DFT results

Within r2SCAN, the (001) face of LiNi3Sn2 [Pnnm] (no spin) is found to have a work function of 4.3 eV.